First-principles data

r2SCAN predicts that SrBa2O3 (Immm) has an electrons per atom (filled shells, Ba 5p) of 5.9, a band centre from the valence band top (filled shells, Ba 5p) of -11.00 eV, an electrons per atom (filled shells, O 2p) of 5.4 and a band centre from the valence band top (filled shells, O 2p) of -1.00 eV.
r2SCAN gives Rh6Sr2As5 (I4/mmm) an electrons per atom (filled shells, Rh 4d) of 8.3, a band centre from the Fermi level (filled shells, Rh 4d) of -3.10 eV, an electrons per atom (filled shells, As 4s) of 1.7, a band centre from the Fermi level (filled shells, As 4s) of -12.12 eV, an electrons per atom (filled shells, As 4p) of 3.7 and a band centre from the Fermi level (filled shells, As 4p) of -4.51 eV.
r2SCAN+rVV10 predicts that C3H6ClN3O4 (Cmc21) has an electrons per atom (filled shells, N 2p) of 2.3, a band centre from the valence band top (filled shells, N 2p) of -7.18 eV, an electrons per atom (filled shells, Cl 3p) of 5.7 and a band centre from the valence band top (filled shells, Cl 3p) of -0.25 eV.
r2SCAN gives Ge3Si13 (P1) an electrons per atom (filled shells, Ge 4s) of 1.3, a band centre from the valence band top (filled shells, Ge 4s) of -9.29 eV, an electrons per atom (filled shells, Ge 4p) of 2.8, a band centre from the valence band top (filled shells, Ge 4p) of -3.56 eV, an electrons per atom (filled shells, Si 3p) of 2.8 and a band centre from the valence band top (filled shells, Si 3p) of -3.74 eV.
r2SCAN predicts that GaCu2Pt8 (C2/m) has an electrons per atom (filled shells, Ga 4p) of 2.2 and a band centre from the Fermi level (filled shells, Ga 4p) of -4.99 eV.
r2SCAN gives TiZr3In3S8 (R-3m) an electrons per atom (filled shells, S 3p) of 4.6 and a band centre from the Fermi level (filled shells, S 3p) of -4.20 eV.
r2SCAN gives Cu9Ga2Ge (P4/mmm) an electrons per atom (filled shells, Cu 3d) of 9.7, a band centre from the Fermi level (filled shells, Cu 3d) of -3.44 eV, an electrons per atom (filled shells, Ga 4s) of 1.3, a band centre from the Fermi level (filled shells, Ga 4s) of -7.25 eV, an electrons per atom (filled shells, Ga 4p) of 2.8 and a band centre from the Fermi level (filled shells, Ga 4p) of -4.16 eV.
r2SCAN gives Sn3Zr5Se (P63/mcm) an electrons per atom (filled shells, Se 4p) of 4.4 and a band centre from the Fermi level (filled shells, Se 4p) of -5.34 eV.
r2SCAN+rVV10 gives Ba4Bi5As2 (P2/m) an electrons per atom (filled shells, Ba 5p) of 6.0, a band centre from the Fermi level (filled shells, Ba 5p) of -13.90 eV, an electrons per atom (filled shells, Bi 6s) of 1.9, a band centre from the Fermi level (filled shells, Bi 6s) of -10.56 eV, an electrons per atom (filled shells, Bi 6p) of 3.8 and a band centre from the Fermi level (filled shells, Bi 6p) of -2.10 eV.
r2SCAN gives Sr3Sn2Ge2 (Immm) an electrons per atom (filled shells, Sn 5s) of 1.6, a band centre from the Fermi level (filled shells, Sn 5s) of -7.48 eV, an electrons per atom (filled shells, Sn 5p) of 3.4, a band centre from the Fermi level (filled shells, Sn 5p) of -2.32 eV, an electrons per atom (filled shells, Ge 4s) of 1.5 and a band centre from the Fermi level (filled shells, Ge 4s) of -8.75 eV.
r2SCAN predicts that Am2Be2SiO7 (P-421m) has an electrons per atom (filled shells, Am 6d) of 1.1, a band centre from the valence band top (filled shells, Am 6d) of -4.50 eV, an electrons per atom (filled shells, Am 5f) of 6.2, a band centre from the valence band top (filled shells, Am 5f) of -0.55 eV, an electrons per atom (filled shells, Si 3p) of 0.9 and a band centre from the valence band top (filled shells, Si 3p) of -6.49 eV.
r2SCAN gives ordered SrIn2.5Ga1.5 (P-4m2) an electrons per atom (filled shells, Ga 4p) of 2.3 and a band centre from the Fermi level (filled shells, Ga 4p) of -3.19 eV.
r2SCAN predicts that Ba3Mg8Ag3 (Immm) has an electrons per atom (filled shells, Ba 5p) of 6.0, a band centre from the Fermi level (filled shells, Ba 5p) of -14.16 eV, an electrons per atom (filled shells, Ag 4d) of 9.9 and a band centre from the Fermi level (filled shells, Ag 4d) of -5.05 eV.
r2SCAN predicts that Ir3Os3Cr2 (Pm) has an electrons per atom (filled shells, Cr 3d) of 5.1, a band centre from the Fermi level (filled shells, Cr 3d) of -2.42 eV, an electrons per atom (filled shells, Os 5d) of 6.9, a band centre from the Fermi level (filled shells, Os 5d) of -3.72 eV, an electrons per atom (filled shells, Ir 5d) of 7.8 and a band centre from the Fermi level (filled shells, Ir 5d) of -4.05 eV.
r2SCAN+rVV10 gives ZrAuBa2Te5 (Cmc21) an electrons per atom (filled shells, Ba 5p) of 6.0, a band centre from the Fermi level (filled shells, Ba 5p) of -13.07 eV, an electrons per atom (filled shells, Au 5d) of 9.7, a band centre from the Fermi level (filled shells, Au 5d) of -4.35 eV, an electrons per atom (filled shells, Zr 4d) of 2.8 and a band centre from the Fermi level (filled shells, Zr 4d) of -2.55 eV.
r2SCAN gives SrAu3Zn (I4mm) an electrons per atom (filled shells, Au 5d) of 9.8, a band centre from the Fermi level (filled shells, Au 5d) of -4.55 eV, an electrons per atom (filled shells, Zn 3d) of 10 and a band centre from the Fermi level (filled shells, Zn 3d) of -7.63 eV.
r2SCAN gives Rh4Sb (I4/m) an electrons per atom (filled shells, Rh 4d) of 8.3, a band centre from the Fermi level (filled shells, Rh 4d) of -2.87 eV, an electrons per atom (filled shells, Sb 5s) of 1.4, a band centre from the Fermi level (filled shells, Sb 5s) of -11.18 eV, an electrons per atom (filled shells, Sb 5p) of 3.1 and a band centre from the Fermi level (filled shells, Sb 5p) of -5.26 eV.
r2SCAN gives Ni12Ca2Si7 (P-6) an electrons per atom (filled shells, Ni 3d) of 8.9, a band centre from the Fermi level (filled shells, Ni 3d) of -2.35 eV, an electrons per atom (filled shells, Si 3p) of 3.2 and a band centre from the Fermi level (filled shells, Si 3p) of -4.06 eV.
r2SCAN predicts that GaPtRhHf (I-4m2) has an electrons per atom (filled shells, Hf 5d) of 3.0, a band centre from the Fermi level (filled shells, Hf 5d) of -3.71 eV, an electrons per atom (filled shells, Rh 4d) of 8.3, a band centre from the Fermi level (filled shells, Rh 4d) of -3.15 eV, an electrons per atom (filled shells, Pt 5d) of 8.8 and a band centre from the Fermi level (filled shells, Pt 5d) of -4.50 eV.
r2SCAN gives Pd4BiAs3 (Imm2) an electrons per atom (filled shells, As 4s) of 1.7, a band centre from the Fermi level (filled shells, As 4s) of -11.45 eV, an electrons per atom (filled shells, As 4p) of 3.4 and a band centre from the Fermi level (filled shells, As 4p) of -4.15 eV.
r2SCAN gives ordered AgIn0.25Ga0.75 (Imm2) an electrons per atom (filled shells, Ga 4s) of 1.4, a band centre from the Fermi level (filled shells, Ga 4s) of -6.12 eV, an electrons per atom (filled shells, Ga 4p) of 2.2 and a band centre from the Fermi level (filled shells, Ga 4p) of -3.57 eV.
r2SCAN gives NpAg2Tl2S4 (C2/m) an electrons per atom (filled shells, Np 5f) of 4.0, a band centre from the valence band top (filled shells, Np 5f) of -0.95 eV, an electrons per atom (filled shells, S 3p) of 4.6 and a band centre from the valence band top (filled shells, S 3p) of -2.53 eV.
r2SCAN predicts that ScTiNi2H6 (Amm2) has an electrons per atom (filled shells, H 1s) of 1.2 and a band centre from the Fermi level (filled shells, H 1s) of -6.55 eV.
r2SCAN+U gives MnBiO3 (Cc) an electrons per atom (filled shells, O 2p) of 5.0 and a band centre from the Fermi level (filled shells, O 2p) of -4.10 eV.
r2SCAN gives Nb5Ta2 (R-3m) an electrons per atom (filled shells, Ta 5d) of 3.9, a band centre from the Fermi level (filled shells, Ta 5d) of -1.70 eV, an electrons per atom (filled shells, Nb 4d) of 4.3 and a band centre from the Fermi level (filled shells, Nb 4d) of -1.65 eV.
r2SCAN gives Rh12Hf4P (Im-3m) an electrons per atom (filled shells, Hf 5d) of 2.8, a band centre from the Fermi level (filled shells, Hf 5d) of -2.93 eV, an electrons per atom (filled shells, Rh 4d) of 8.2, a band centre from the Fermi level (filled shells, Rh 4d) of -2.83 eV, an electrons per atom (filled shells, P 3p) of 3.1 and a band centre from the Fermi level (filled shells, P 3p) of -6.47 eV.
r2SCAN+rVV10 gives AuYRaSe3 (Cmcm) an electrons per atom (filled shells, Y 4d) of 1.9, an electrons per atom (filled shells, Au 5d) of 9.7, a band centre from the valence band top (filled shells, Au 5d) of -3.84 eV, an electrons per atom (filled shells, Se 4p) of 4.9 and a band centre from the valence band top (filled shells, Se 4p) of -2.62 eV.
r2SCAN predicts that NbMnRuZn (F-43m) has an electrons per atom (filled shells, Zn 3d) of 9.9 and a band centre from the Fermi level (filled shells, Zn 3d) of -7.24 eV.
r2SCAN+rVV10 gives C6H12Cl6N8O2P6 (P-1) an electrons per atom (filled shells, O 2p) of 4.7, a band centre from the valence band top (filled shells, O 2p) of -4.16 eV, an electrons per atom (filled shells, N 2p) of 4.3, a band centre from the valence band top (filled shells, N 2p) of -3.24 eV, an electrons per atom (filled shells, Cl 3p) of 5.2 and a band centre from the valence band top (filled shells, Cl 3p) of -2.88 eV.
r2SCAN gives ZnPdYLa (Amm2) an electrons per atom (filled shells, La 5d) of 2.5, a band centre from the Fermi level (filled shells, La 5d) of -1.79 eV, an electrons per atom (filled shells, La 4f) of 0.2, a band centre from the Fermi level (filled shells, La 4f) of -1.57 eV, an electrons per atom (filled shells, Y 4d) of 2.0 and a band centre from the Fermi level (filled shells, Y 4d) of -1.69 eV.
r2SCAN gives In3CoY3Si2 (P-62m) an electrons per atom (filled shells, In 5p) of 2.2, a band centre from the Fermi level (filled shells, In 5p) of -3.49 eV, an electrons per atom (filled shells, Si 3p) of 3.0 and a band centre from the Fermi level (filled shells, Si 3p) of -2.96 eV.
r2SCAN+rVV10 predicts that Rb2SiTeSeS (C2/m) has an electrons per atom (filled shells, Rb 4p) of 6.0, a band centre from the valence band top (filled shells, Rb 4p) of -10.57 eV, an electrons per atom (filled shells, Si 3p) of 2.3, an electrons per atom (filled shells, Te 5s) of 1.8, a band centre from the valence band top (filled shells, Te 5s) of -9.75 eV and an electrons per atom (filled shells, Te 5p) of 4.8.